At the DFT-r2SCAN level, BaCrRuH7 (P42/mmc) shows a density of 4.42 g/cm³, an energy above competing phases of 127 meV/atom and a cohesive energy of 3.01 eV/atom.
According to DFT-r2SCAN, Sc2InN3 (P-3m1) has a computed band gap of 0.50 eV.
At the r²SCAN+DMFT at 600 K, paramagnetic level, GaMo2O6 (P42/mnm) (double counting: following, bands: r2scan, kelvin: 600) shows a paramagnet's gap by DMFT of 0.0 eV, a mass enhancement by DMFT of 1.28, an electronic heat capacity coefficient γ by DMFT, per formula unit of 9.6 mJ/(mol K²), a paramagnet's largest lasting local moment along one axis by DMFT of 0.21 μB and a largest instantaneous local moment along one axis by DMFT of 1.57 μB.
According to DFT-r2SCAN, MoAl4C3 (R3m) has a net moment of 0.00 μB per atom.
At the r²SCAN+U+rVV10 level, MnFe2O4 (R3m) shows a density of 4.76 g/cm³ and an energy above competing phases of 107 meV/atom. Measurements on MnFe2O4 (spinel, Fd-3m) find a density of 4.969 g/cm³ (X-ray).
At the DFT-HSE06 level, AlPO4 (P21/c) shows a computed band gap of 7.51 eV. Experiment gives AlPO4 (phase not stated) an optical gap of 8.1 eV.
At the DFT-r2SCAN level, Hf5NbC6 (C2/m) shows a logarithmic mean energy of the phonons that couple in r2SCAN of 35.6 meV, a London penetration depth without defects in r2SCAN of 50 nm, a coherence length without defects in r2SCAN of 6789 nm and a product of λ and the phonons' mean square energy in r2SCAN of 854 meV².
At the DFT-r2SCAN level, the Mn11W3N14(100) surface (C2) shows a work function of 4.27 eV.
At the r²SCAN+rVV10 level, CuMgCdInSe4 (Pc) shows a bulk modulus of 57 GPa.
At the DFT-HSE06 level, BeCN2 (P21/c) shows a computed band gap of 2.75 eV.
According to DFT-r2SCAN, Zr3O (R-3c) has a density of 6.68 g/cm³, a cohesive energy of 6.50 eV/atom and a states at Fermi level of 0.343 per eV per atom.
According to r²SCAN+rVV10, the PbSnS2(10-17) surface (R-3m) has an ionization potential of 4.41 eV.